Calculated properties

With r2SCAN+rVV10 with HSE06 band edges, we obtain for a NdCuS₂ (001) [P2₁/c]/LaVO₄ (001) [P2₁/c] heterostructure (remark: 4f levels left out) a valence offset (film less substrate) of 3.54 eV and a conduction offset (film less substrate) of 0.493 eV.

With HSE06 with r2SCAN's spin-orbit shift, we obtain for a vertical MoₓW₁₋ₓTe₂ (x = 0.75)/PbI₂ heterostructure of monolayers a computed lower sheet's gap of 2.54 eV and a computed upper sheet's gap of 1.33 eV.

Calculations on tetragonal Cu₂YSi₂ in No. 139 with r²SCAN yield a bulk modulus of 125 GPa.

With r2SCAN+rVV10, we obtain for Y₂SiO₅ (201̄) [C2/c] with a WC (101̄1) [P6̄m2] overlayer, lattice match 2 a shortest distance across of 2.04 Å and an interface dipole of 1.23 eV.